When AlGaIn2As4 (space group R3m) is calculated with hybrid DFT (HSE06), the ΔHf is -0.43 eV atom⁻¹.
We ran DFT-LDA on GaIn5N6 (space group P2/m) and found that its cell volume per atom is 11.9 Å³ per atom.
We ran CHGNet 0.3.0 (machine-learned potential) on ZnPd2Cu (space group Fm-3m) (-1.6% biaxial strain in the (110) plane) (remark: without LO-TO splitting) and found that its maximum zone-center phonon frequency (no LO-TO splitting) is 169 cm-1.
When InAlSi2 (space group P4/mmm) is calculated with rev-vdW-DF2, the DOS within ~0.2 eV of EF is 0.441 states/eV per atom and the Fermi velocity averaged over the Fermi surface is 9.296 10⁵ m/s.
We ran MACE-MPA-0 (machine-learned potential) on GeSi2 (space group P-3m1) (+0.5% biaxial strain in the (0001) plane) and found that its E_strain is 0.592 meV atom⁻¹ and its mean in-plane stress (negative in compression) is 0.887 GPa.
When ordered BeSe0.4Te0.6 (space group I-4m2) is calculated with DFT-LDA, the cell volume per atom is 19.4 Å³ per atom.
When In2Au3Ni (space group P-3m1) is calculated with DFT (r2SCAN), the ΔHf is -0.06 eV atom⁻¹.
We ran PET-MAD-S 1.6 (machine-learned potential) on PbMgSeS (space group P1) and found that its lowest zone-center optical phonon frequency (negative if imaginary) is 25.38 cm-1.
When Ti6BP2 (space group P-62m) is calculated with MACE-MPA-0 (machine-learned potential), the cell volume per atom is 13.9 Å³ per atom.
We ran TASK on LiIBr2 (space group P6_3/mmc) (-2% uniaxial strain along [1-100]) and found that its calculated minimum vertical band gap is 1.370 eV.
We ran DFT (r2SCAN) on Cu2AgPS4 (space group Pmn2_1) (-0.8% biaxial strain in the (001) plane) and found that its cell volume per atom is 18.3 Å³ per atom.
We ran DFT (r2SCAN) on CdZn3Be2S4Te2 (space group P1) and found that its calculated electronic band gap is 1.99 eV.
When MgBa2B2O6 (space group R-3m) is calculated with hybrid DFT (HSE06), the calculated minimum vertical band gap is 6.636 eV.
We ran OFR2 on Bi2Na2O2SSe (space group P4mm) (+1.5% uniaxial strain along [001]) and found that its cell volume per atom is 18.9 Å³ per atom.
When Zn5MgS6 (space group Pmm2) is calculated with DFT (r2SCAN), the electron effective mass is 0.21 m_e.
When Pd2ZnAl (space group P4/mmm) is calculated with DFT (PBEsol), the DOS within ~0.2 eV of EF is 0.364 states/eV per atom, the Fermi velocity averaged over the Fermi surface is 8.054 10⁵ m/s, the Voigt–Reuss–Hill shear modulus is 37.07 GPa, the E_VRH is 103.6 GPa, the C11 is 181.5 GPa and the C12 is 161.6 GPa.
We ran hybrid DFT (HSE06) on BaSi2 (space group P4332) (+2% biaxial strain in the (111) plane) and found that its calculated electronic band gap is 0.38 eV. In experiments on unstrained BaSi2 (orthorhombic, BaSi2 type, Pnma), the band gap is 1.3 eV (300 K, indirect; one of two listed values).
When GaAlTa8Ge2 (space group P422) (-1.2% biaxial strain in the (001) plane) is calculated with DFT-LDA, the DOS within ~0.4 eV of EF is 0.588 states/eV per atom.
When Ga2Te2BrI (space group Cm) (on the lattice of Al2Te2BrI) is calculated with r2SCAN+D3(BJ) (remark: without LO-TO splitting), the maximum zone-center phonon frequency (no LO-TO splitting) is 289 cm-1.
When Al2Co3W (space group P4/mmm) (-0.75% biaxial strain in the (001) plane) is calculated with EAM (force field) (remark: doubtful: it relaxed to a cell whose proportions differ from the given one's by over 8%), the E_strain is 0.215 meV atom⁻¹ and the mean in-plane stress (negative in compression) is -0.344 GPa.
When ZnAl2SnO6 (space group P-3m1) is calculated with SevenNet-0+D3(BJ) (machine-learned potential) (remark: without LO-TO splitting), the maximum zone-center phonon frequency (no LO-TO splitting) is 888 cm-1.
We ran DFT (PBEsol) on AlAg2Pd2 (space group I4/mmm) and found that its DOS within ~0.2 eV of EF is 0.268 states/eV per atom, its Voigt–Reuss–Hill shear modulus is 51.33 GPa, its E_VRH is 138.0 GPa, its C11 is 224.2 GPa, its C12 is 91.98 GPa and its C13 is 129.9 GPa.
We ran hybrid DFT (HSE06) on AlAsO4 (space group I-4) (+2% biaxial strain in the (001) plane) (remark: doubtful: two programs disagree under PBEsol) and found that its shortest O–X distance (X in the first shell) is 1.675 Å.
When CuZnSr3O5 (space group Imm2) is calculated with MACE-MPA-0 (machine-learned potential) (remark: doubtful: the cell and its end members may not have kept one structure), the ΔH_mix relative to Sr3Cu2O5 (Immm) and Sr3Zn2O5 (Immm) is -0.416 meV atom⁻¹.